Simulation summary

Mg₂GaBiO₆ (R3) was studied in hybrid DFT (HSE06), where its average volume per atom equals 10.9 Å^3/atom. Within MACE-MPA-0+D3(BJ) (machine-learned potential), Cu₃AgCl₄ (I4̄2m) (-0.8% (001) biaxial strain) is found to have a strain-induced change in total energy of 0.148 meV per atom and a mean in-plane stress σ_∥ (positive = tensile) of -0.140 GPa.